SrGaGeH (P3m1)
functional: r2SCAN meta-GGA
largest thickness-shear coupling k²: 0.6 %
largest effective transverse piezoelectric coefficient of a clamped film: 0.36 C m⁻²
(e_31,f²/ε)_max: 0.78 GPa

K₂HgSnSe₄ (I-42m)
functional: r2SCAN+rVV10 and r2SCAN
largest thickness-shear coupling k²: 2.0 %
largest effective transverse piezoelectric coefficient of a clamped film: 0.19 C m⁻²
(e_31,f²/ε)_max: 0.39 GPa